Computed values

rocksalt LaS (space group Fm-3m, cubic), r2SCAN structure; LAK + Boltzmann transport with a constant mean free path (remark: not checked against measurements; without dispersion, so weakly bound layers or chains may lie too far apart); transverse orbital magnetoresistance Δρ/ρ at Bλ = 100 T nm (averaged over three axes) 0.14 %; transverse orbital magnetoresistance Δρ/ρ at Bλ = 1000 T nm (averaged over three axes) 4.1 %; longitudinal orbital magnetoresistance Δρ/ρ at Bℓ = 100 T nm, averaged over three axes 0.11 %; longitudinal orbital magnetoresistance Δρ/ρ at Bℓ = 1000 T nm, averaged over three axes 1.8 %
Pd5Cu5B2 (space group F-43m, cubic), r2SCAN structure; PBEsol + Boltzmann transport with a constant mean free path (remark: not checked against measurements); transverse orbital magnetoresistance Δρ/ρ at Bλ = 100 T nm (averaged over three axes) 5.1 %; transverse orbital magnetoresistance Δρ/ρ at Bλ = 1000 T nm (averaged over three axes) 82 %; longitudinal orbital magnetoresistance Δρ/ρ at Bℓ = 100 T nm, averaged over three axes 1.1 %; longitudinal orbital magnetoresistance Δρ/ρ at Bℓ = 1000 T nm, averaged over three axes 15 %
PdSbTe (space group P213, cubic), r2SCAN structure; LAK + Boltzmann transport with a constant mean free path (remark: not checked against measurements); transverse orbital magnetoresistance Δρ/ρ at Bλ = 100 T nm (averaged over three axes) 1.3 %; transverse orbital magnetoresistance Δρ/ρ at Bλ = 1000 T nm (averaged over three axes) 47 %; longitudinal orbital magnetoresistance Δρ/ρ at Bℓ = 100 T nm, averaged over three axes 0.81 %; longitudinal orbital magnetoresistance Δρ/ρ at Bℓ = 1000 T nm, averaged over three axes 32 %
LaRh3 (space group P63/mmc, hexagonal), r2SCAN structure; LAK + Boltzmann transport with a constant mean free path (remark: not checked against measurements); transverse orbital magnetoresistance Δρ/ρ at Bλ = 100 T nm (averaged over three axes) 4.8 %; transverse orbital magnetoresistance Δρ/ρ at Bλ = 1000 T nm (averaged over three axes) 79 %; longitudinal orbital magnetoresistance Δρ/ρ at Bℓ = 100 T nm, averaged over three axes 2.0 %; longitudinal orbital magnetoresistance Δρ/ρ at Bℓ = 1000 T nm, averaged over three axes 20 %
LuCu2Si2 (space group I4/mmm, tetragonal), r2SCAN structure; LAK + Boltzmann transport with a constant mean free path (remark: not checked against measurements); transverse orbital magnetoresistance Δρ/ρ at Bλ = 100 T nm (averaged over three axes) 0.41 %; transverse orbital magnetoresistance Δρ/ρ at Bλ = 1000 T nm (averaged over three axes) 18 %; longitudinal orbital magnetoresistance Δρ/ρ at Bℓ = 100 T nm, averaged over three axes 0.16 %; longitudinal orbital magnetoresistance Δρ/ρ at Bℓ = 1000 T nm, averaged over three axes 8.9 %
ZrNbP (space group Pnma, orthorhombic), r2SCAN structure, axes b < a < c; PBEsol + Boltzmann transport with a constant mean free path (remark: not checked against measurements); transverse orbital magnetoresistance Δρ/ρ at Bλ = 100 T nm (averaged over three axes) 3.3 %; transverse orbital magnetoresistance Δρ/ρ at Bλ = 1000 T nm (averaged over three axes) 83 %; longitudinal orbital magnetoresistance Δρ/ρ at Bℓ = 100 T nm, averaged over three axes 1.4 %; longitudinal orbital magnetoresistance Δρ/ρ at Bℓ = 1000 T nm, averaged over three axes 24 %
Pt5ZnAs (space group P4/mmm, tetragonal), r2SCAN structure; LAK + Boltzmann transport with a constant mean free path (remark: not checked against measurements); transverse orbital magnetoresistance Δρ/ρ at Bλ = 100 T nm (averaged over three axes) 1.6 %; transverse orbital magnetoresistance Δρ/ρ at Bλ = 1000 T nm (averaged over three axes) 36 %; longitudinal orbital magnetoresistance Δρ/ρ at Bℓ = 100 T nm, averaged over three axes 0.60 %; longitudinal orbital magnetoresistance Δρ/ρ at Bℓ = 1000 T nm, averaged over three axes 13 %
Li2PtSb (space group F-43m, cubic), r2SCAN structure; r²SCAN + Boltzmann transport with a constant mean free path (remark: not checked against measurements); transverse orbital magnetoresistance Δρ/ρ at Bλ = 100 T nm (averaged over three axes) 0.55 %; transverse orbital magnetoresistance Δρ/ρ at Bλ = 1000 T nm (averaged over three axes) 18 %; longitudinal orbital magnetoresistance Δρ/ρ at Bℓ = 100 T nm, averaged over three axes 0.57 %; longitudinal orbital magnetoresistance Δρ/ρ at Bℓ = 1000 T nm, averaged over three axes 16 %
ScHCl (space group R-3m), r2SCAN structure; r²SCAN + Boltzmann transport with a constant mean free path (remark: not checked against measurements; without dispersion, so weakly bound layers or chains may lie too far apart); transverse orbital magnetoresistance Δρ/ρ at Bλ = 100 T nm (averaged over three axes) 1.0 %; transverse orbital magnetoresistance Δρ/ρ at Bλ = 1000 T nm (averaged over three axes) 60 %; longitudinal orbital magnetoresistance Δρ/ρ at Bℓ = 100 T nm, averaged over three axes 0.21 %; longitudinal orbital magnetoresistance Δρ/ρ at Bℓ = 1000 T nm, averaged over three axes 1.5 %
Ca3Pd (space group Pnma, orthorhombic), r2SCAN structure, axes c < a < b; r²SCAN + Boltzmann transport with a constant mean free path (remark: not checked against measurements); transverse orbital magnetoresistance Δρ/ρ at Bλ = 100 T nm (averaged over three axes) 5.9 %; transverse orbital magnetoresistance Δρ/ρ at Bλ = 1000 T nm (averaged over three axes) 120 %; longitudinal orbital magnetoresistance Δρ/ρ at Bℓ = 100 T nm, averaged over three axes 3.2 %; longitudinal orbital magnetoresistance Δρ/ρ at Bℓ = 1000 T nm, averaged over three axes 46 %
Mo3S3Br (space group R-3), r2SCAN structure; HSE06 + Boltzmann transport with a constant mean free path (remark: not checked against measurements); transverse orbital magnetoresistance Δρ/ρ at Bλ = 100 T nm (averaged over three axes) 1.2 %; transverse orbital magnetoresistance Δρ/ρ at Bλ = 1000 T nm (averaged over three axes) 35 %; longitudinal orbital magnetoresistance Δρ/ρ at Bℓ = 100 T nm, averaged over three axes 0.91 %; longitudinal orbital magnetoresistance Δρ/ρ at Bℓ = 1000 T nm, averaged over three axes 20 %
Mo2OsB2 (space group Pnnm, orthorhombic), r2SCAN structure, axes c < a < b; HSE06 + Boltzmann transport with a constant mean free path (remark: not checked against measurements); transverse orbital magnetoresistance Δρ/ρ at Bλ = 100 T nm (averaged over three axes) 3.8 %; transverse orbital magnetoresistance Δρ/ρ at Bλ = 1000 T nm (averaged over three axes) 69 %; longitudinal orbital magnetoresistance Δρ/ρ at Bℓ = 100 T nm, averaged over three axes 2.2 %; longitudinal orbital magnetoresistance Δρ/ρ at Bℓ = 1000 T nm, averaged over three axes 30 %